Boltzmann equation in r²SCAN gives Rb2Pt(CN)4 (rubidium tetracyanoplatinate) (Imma, No. 74) an average phonon broadening relative to mode frequency at 300 K from the BTE with the r2SCAN functional of 35.70 %.
r²SCAN+rVV10 gives the (201) surface of TaVC (P2/m) a WF of 4.55 eV.
r2SCAN gives Li4ZnGa (Cmcm, No. 63) a crystal density of 3.01 g/cm^3, an energy relative to competing phases of 18 meV per atom, an E_coh of 1.98 eV atom⁻¹ and an electronic DOS g(E_F) of 0.31 per eV per atom.
r²SCAN+U, from the elastic constants gives PdV2O6 (P-1, No. 2) a polycrystalline longitudinal sound velocity of 5.28 km s⁻¹, a polycrystalline transverse sound velocity of 3.03 km s⁻¹ and an elastic Debye temperature of 418 K.